| Crystal | Symmetry | System | Method | Remark | Result | experimental value |
|---|---|---|---|---|---|---|
| fcc cobalt metal (111) | - | 6.0 Å film | DFT-PBEsol | - | specific surface energy 2.52 J/m² | Co (Fm-3m): mean surface energy = 1.95 J/m² (solid-vapour, near melting point) |
| WHfSTe3 | - | neutral Te-on-S antisite defect in a sheet, 36-atom cell, from the pure elements | PET-OMAD-S (machine-learned potential) | - | ΔEf 1.23 eV | - |
| CuAl6 | C2/m, #12 | neutral Cu monovacancy, 35-atom cell | DFT-PBE | - | density of electronic states g(E) within roughly 0.4 eV on either side of the Fermi level 0.400 states/eV per atom | - |
| SnSe2 (tin(IV) selenide) | - | sheet | rev-vdW-DF2 | - | electron affinity (EA) 5.61 eV | - |
| tetragonal barium dioxide | I4/mmm, #139 | F substitutional on O, 10% F | DFT-HSE06 | - | computed gap between the highest occupied and lowest unoccupied levels 1.697 eV; total magnetization of the cell 1 Bohr magnetons; maximum local spin moment 0.713 Bohr magnetons | - |
| Zr2CN | R-3m, #166 | - | DFT-r2SCAN | - | density of electronic states g(E) within roughly 0.2 eV on either side of the Fermi level 0.242 states/eV per atom; average Fermi velocity 8.474 10⁵ m/s | - |
| SnPb3S4 | Pm-3m, #221 | - | PBE0 | doubtful: it includes the strain energy of another functional's geometry | enthalpy of mixing ΔH_mix from the Fm-3m end members PbS and SnS 23.83 meV per atom | - |
| cuprite-type argentous oxide (111) | Pn-3m, #224 | 5.4 Å film | DFT-r2SCAN | - | VBM depth below vacuum 5.40 eV | - |
| ScAlO3 (scandium orthoaluminate) | R3c, #161 | (11-20)-oriented surface, 7.6 Å film | DFT-r2SCAN | - | VBM depth below vacuum 6.84 eV | - |
| MgSn2Br6 (10-10) | P-31m, #162 | 18.5 Å film | DFT-PBEsol | - | mean distance to the closest neighbouring atom 2.726 angstrom; height difference between the highest and lowest nuclei in the film 16.21 angstrom; shortest nearest-neighbor distance 2.568 angstrom | - |
| CaAl2Si2-type BaCd2As2 | P-3m1 | (10-11) surface, 7.1 Å film | DFT-PBE | - | electron affinity (EA) 2.98 eV | - |
| MgZnGeO4 | Imma | - | DFT-PBE | - | ΔHf -1.92 eV/atom | - |